## C impurity at an interstitial site in the Σ75 asymmetric GB of fcc Ir, θ = 52.2°, (3 -4 0)/(2 -11 10), site at rank 51 of 160 in descending stability according to a machine-learned interatomic potential, solute atoms per area 0.9 nm⁻²
DFT-r2SCAN results
remark: not checked against measurements
segregation energy E_seg, referenced to the lowest-energy site in bulk Ir (negative means segregation is favorable): -1.11 eV

## Si-terminated Mo₃Si(110) with an adsorbed P atom
r²SCAN+rVV10//rev-vdW-DF2 results
remark: the same calculation in rev-vdW-DF2 missed its lab check
reaction energy of formation from gaseous PH₃ and gaseous H₂: -1.30 eV

## amorphous Si3N4 with 4.3 NH2 and 4.3 NH per nm², HfCl4 adsorbed on a full inhibitor layer of benzenethiol (bound by PhSH + NH2* → C6H5S* + NH3; 3.4 per nm²), less one molecule per cell,, 1.16 nm² cell, gas at 10 Pa
transition-state theory on r²SCAN+rVV10 results
remark: not checked against measurements; one patch of a glass that a learned potential made; the slab has a lower form; with estimated vibrations
common logarithm of the fraction of sites occupied by the intact molecule at equilibrium at 250 °C, disregarding reactions: -1.6

## a 3-atom Cu cluster on Mo(110), with half a layer of O in threefold hollows (2×1), unreacted with the surface
r²SCAN+rVV10 results
remark: this method missed its lab check
energy of the heaped or upright form less the flat-lying form: 1.23 eV

## α-cristobalite SiO2(101) with 4.9 single silanols per nm², then modified (added HCl: 1.2 per nm²), recoil ejection of Cl from the surface, kick along the outward normal to the Cl atom, which has no covalent bonds to the surface and is outermost, 1.63 nm² cell at 0 K
DFT-r2SCAN results
remark: on a coarse k-mesh that may miss the band edges
calculated band gap E_g of the slab prior to recoil: 5.56 eV

## TiN (titanium nitride) (space group No. 225), close-packed ledge of type B (triangular microfacet) on the (111) surface, N-terminated,, unreconstructed monolayer-high step on vicinal (221) with 8.6 Å wide terraces, second most favorable edge termination in PBEsol at the midpoint of the chemical potential range, 2-fold N as its least coordinated atom, 0.33 extra N atoms per step repeat over bulk plus terraces
DFT-PBEsol results
remark: such dipoles came out smaller than the few measured ones
step-induced dipole moment μ per edge repeat (μ > 0 lowers the work function): -0.177 D

## oxygen interstitial defect in amorphous In-Ga-Zn oxide of metal composition In:Ga:Zn = 1:2:1, where, in charge state 0, a peroxide bond joins an O lying 2.03 Å from Zn and 2.17 Å from In to an O lying 2.18, 2.25 and 2.52 Å from three In atoms, E_F at the conduction band bottom, referenced to half the energy of O₂
DFT-HSE06 results
remark: a learned potential made the glass; not checked against measurements, and a related check on crystals missed; one site in one model
E_form, charge state 0: 0.71 eV
E_form, charge state -2: -2.16 eV

## lone gold adatom on suspended monolayer 1H-MoS₂ with a molybdenum monovacancy
HSE06+rVV10 on r²SCAN+rVV10 geometries results
remark: the same calculation in r2SCAN+rVV10 missed its lab check
binding energy at the global-minimum site with respect to the free atom, positive if bound: 4.62 eV
energy of the transition state for crossing the sheet, with the free atom as zero: -4.27 eV
most favourable site energy, adatom on the perfect sheet taken as zero: -3.82 eV
energy at the top of the pass-through path measured from the adatom state on the pristine monolayer: -3.47 eV